Simulation summary

| crystal | space group | case | theory | remark | E_seg per Sn atom (bulk → relaxed cleavage surface, negative values weaken cohesion) [eV] | relative change in relaxed work of separation with respect to the pure crystal [%] |
|---|---|---|---|---|---|---|
| Cu | Fm-3m | cleavage through a sheet of Sn on Cu sites in the (100) plane, 3.92 Sn per nm² or 1 per 4 primitive cells of the plane, neutral cell, cut between atomic planes 1.79 Å apart | r2SCAN+rVV10 on r2SCAN geometries | the same calculation in r2SCAN missed its lab check | -1.56 | -24.1 |